First-principles data

HSE06 run on wurtzite aluminum nitride, hafnium-hafnium pair (Hf_Al–Hf_Al), charge 0, spin 1, about Cs symmetry, nucleus: Al with 4 N at 1.85 to 1.90 Å, 3.03 Å from the atom with the most spin (remark: the ground state is unsure; the isotropic part lacks core polarization) finished: ²⁷Al Fermi contact coupling A_iso = 7.35 MHz, ²⁷Al dipolar hyperfine coupling b (A_∥ = a_iso + 2b) = -0.52 MHz